## monoclinic HfO2 (P21/c), S on O's site next to S on O's site, charge -1, spin 1/2, on the O site with 3 Hf at a mean 2.08 Å and the O site with 3 Hf at a mean 2.08 Å, about C1 symmetry, nucleus: Hf with 7 O at 2.07 to 2.29 Å, 3.09 Å from the atom with the most spin
DD-PBE0 on HSE06 geometries results
net spin on the atom (in its Voronoi cell): 0.197 electrons

## 4H-SiC, pair made of silicon-site gallium and a carbon interstitial (Ga_Si–C_i), 4H polytype, charge 0, spin 1/2, on the quasi-cubic site of Si, about Cs symmetry, nucleus: Si with 5 C at 1.84 to 1.98 Å, 1.97 Å from the atom with the most spin
PBEsol on HSE06 geometries results
net spin on the atom (in its Voronoi cell): 0.052 electrons